Calculated properties

Crystal & Space group & Case & Theory & Result \\
\hline
Sc5RuAg4 & P4/mmm & - & optB86b-vdW & DOS near E$_F$ (about ±0.2 eV) 0.824 states/eV per atom \\
Hf$_2$FeCo$_3$ & P6$_3$/mmc & - & HSE06 & DOS near E$_F$ (about ±0.4 eV) 0.458 states/eV per atom; spin polarization around the Fermi energy 9.14 %; maximum spin magnetic moment on a single atom 3.117 μB \\
Sc6NiPt3Cu6 & P-6 & at 3 GPa & r²SCAN & relative volume change -2.474 % \\
PbAl$_2$SnO$_6$ & P4/mmm & - & r²SCAN & DOS near E$_F$ (about ±0.2 eV) 0.186 states/eV per atom \\